Computed values

At the r2SCAN level, W2HoLiO8 (P2/c) (remark: 4f moments left out) shows a net spin moment of 0.0 μ_B/atom.

At the DD-r2SCANH with spin-orbit coupling level, LiAsO3 (R3c) shows a theoretical band gap of 4.1 eV.

According to r2SCAN, IrNi4 (I4/m) has a theoretical density of 12.43 g/cm^3, a ΔE vs. competing phases of 13 meV atom⁻¹, a cohesive energy of 5.14 eV atom⁻¹ and a total DOS at the Fermi energy of 1.25 per eV per atom.

At the r2SCAN level, In3AlP4 (P-43m) shows a K0 of 74 GPa.

According to r2SCAN, an isolated Cu impurity in Zr2CN (R-3m) has a solution energy of Cu of 2.10 eV, a Cu solution enthalpy at saturation of 2.16 eV, a lattice volume change per dissolved copper atom of 10.7 Å3 and a change in heat of solution ΔH_sol on going from the elemental reference to saturation of 0.06 eV.

At the r2SCAN level, Cu32F (P-43m) (no spin) shows a theoretical density of 8.91 g/cm^3, a cohesive energy of 3.80 eV atom⁻¹ and a total DOS at the Fermi energy of 0.286 per eV per atom.

At the r2SCAN+rVV10 level, In2AuMg4 (I4/mmm) shows a theoretical density of 5.90 g/cm^3, a ΔE vs. competing phases of 48 meV atom⁻¹, a cohesive energy of 2.58 eV atom⁻¹ and a total DOS at the Fermi energy of 0.36 per eV per atom.

According to r2SCANh, Bi8Ge5O24C (I-4) has a theoretical minimum direct band gap of 4.57 eV, a theoretical Eg (with SOC) of 4.13 eV, a theoretical density of 7.17 g/cm^3 and a ΔE vs. competing phases of 50 meV atom⁻¹.

According to r2SCAN, Ba7SrTi8O24 (I4mm) has a mean atomic volume of 13 Å³/atom.

At the r2SCAN level, Pt3Ac4Te (P6_3/mmc) shows a mean atomic volume of 32 Å³/atom.

At the HSE06+D3 level, monoclinic GaTe (C2/m) shows a theoretical minimum direct band gap of 1.57 eV, a theoretical Eg (with SOC) of 1.46 eV, a theoretical density of 5.74 g/cm^3 and a ΔE vs. competing phases of -67 meV atom⁻¹. Measurements on it find a band gap of 1.8 eV (0 K) and a density of 5.44 g/cm³ (monoclinic).

According to r2SCAN+U with 3.2 eV on V, the (023) surface of MgV2O5 (Cmcm) (on: anion, u: V 3.2) has a H adsorption energy at an anion site of -1.27 eV.

At the r2SCAN+U (on a learned potential's structures, which DFT didn't relax again where its forces were small, with any size correction from that potential's own relaxations) level, ferropseudobrookite (Ti2FeO5) (remark: here with no correction for the supercell's size) shows an activation barrier for oxygen vacancy migration in three dimensions of 1.12 eV.

At the r2SCAN level, an isolated Hg impurity in α-Nb2C (Pnma) shows a solution energy of Hg of 3.30 eV, a Hg solution enthalpy at saturation of 3.30 eV and a lattice volume change per dissolved mercury atom of 3.4 Å3.

At the the study of adsorption in BEEF-vdW (on RPBE's structures) level, the (101) facet of PbMgCa (Pnma) shows a σ_BEEF-vdW(ΔE_ads(H)) of 0.19 eV, a Bayesian error estimate for the CO adsorption energy (BEEF-vdW) of 0.27 eV and a σ_BEEF-vdW(ΔE_ads(H) − ΔE_ads(CO)) of 0.13 eV.

At the the study of doping limits (r2SCAN, against HSE06's band edges) level, InMg2SbO6 (R3) shows an EC − EF at the n-type doping limit of 0.49 eV and a VBM-referenced Fermi energy at the hole-doping limit of 2.04 eV.